Task: estimate the HSE result for KLiCrO₄ (I-4).
Answer: theoretical energy gap 4.60 eV